Computed values

We ran OFR2 on LaY2Co2B2C3 (I4/mmm) and found that its mean density of states in a window of roughly ±0.2 eV centred on EF is 0.637 states/eV per atom, its degree of spin polarisation around EF is -41.24 % and its largest on-site spin moment is 0.560 μ_B.

We ran optB86b-vdW on Pt2NiTi3 (R3m) and found that its mean density of states in a window of roughly ±0.2 eV centred on EF is 1.097 states/eV per atom.

When VPt2S6 (P-3m1) (at 4 GPa) is calculated with DFT (LDA), the mean density of states in a window of roughly ±0.2 eV centred on EF is 0.299 states/eV per atom, the degree of spin polarisation around EF is 65.87 % and the largest on-site spin moment is 1.219 μ_B.

When Cd5S3Se2 (Immm) is calculated with DFT (PBEsol), the mean density of states in a window of roughly ±0.2 eV centred on EF is 0.204 states/eV per atom.

When AuAgCu2In2 (P3m1) is calculated with hybrid DFT (HSE06), the mean density of states in a window of roughly ±0.2 eV centred on EF is 0.178 states/eV per atom.

We ran DFT (r2SCAN) on CrTi3C2N2 (P3m1) and found that its mean density of states in a window of roughly ±0.2 eV centred on EF is 0.602 states/eV per atom, its G_Hill is 132.0 GPa, its modulus of elasticity (Hill average) is 340.4 GPa, its elastic tensor component C11 is 452.8 GPa, its elastic tensor component C12 is 114.0 GPa and its elastic tensor component C13 is 182.2 GPa.

When La3Au2 (I4/mmm) is calculated with DFT (PBEsol), the mean density of states in a window of roughly ±0.2 eV centred on EF is 0.933 states/eV per atom, the G_Hill is 20.06 GPa, the modulus of elasticity (Hill average) is 52.78 GPa, the elastic tensor component C11 is 84.80 GPa, the elastic tensor component C12 is 43.02 GPa and the elastic tensor component C13 is 34.33 GPa.

We ran v2-sregTM on IrNi7 (Fm-3m) (+3% uniaxial strain along [001]) and found that its mean density of states in a window of roughly ±0.2 eV centred on EF is 1.416 states/eV per atom, its degree of spin polarisation around EF is -54.66 % and its largest on-site spin moment is 0.858 μ_B.

We ran optB88-vdW on AuGe4 (Ccce) (+1.2% biaxial strain in the (010) plane) and found that its mean density of states in a window of roughly ±0.2 eV centred on EF is 0.406 states/eV per atom.

When YZnAl (P63/mmc) is calculated with DFT (LDA) (remark: doubtful: the average over energy may be far from the value at the Fermi level itself, and can even change the other way), the mean density of states in a window of roughly ±0.2 eV centred on EF is 0.602 states/eV per atom.

We ran DFT (PBEsol) on CuNb2Sb3 (P-4m2) and found that its mean density of states in a window of roughly ±0.2 eV centred on EF is 0.582 states/eV per atom, its G_Hill is 82.44 GPa, its modulus of elasticity (Hill average) is 205.5 GPa, its elastic tensor component C11 is 207.4 GPa, its elastic tensor component C12 is 106.8 GPa and its elastic tensor component C13 is 85.13 GPa.

When Pd4Co3Sn2 (C2/m) is calculated with DFT (r2SCAN), the mean density of states in a window of roughly ±0.2 eV centred on EF is 0.531 states/eV per atom, the degree of spin polarisation around EF is -45.01 % and the largest on-site spin moment is 1.877 μ_B.